DFT results

Task: estimate the r2SCAN result for interstitial C in Ti5Si3 (space group P63/mcm) (most stable site, C next to 6 Ti).
Answer: d_min(C-Ti) 2.18 angstrom and distance between the C atom and the closest Ti site of the perfect lattice 2.26 angstrom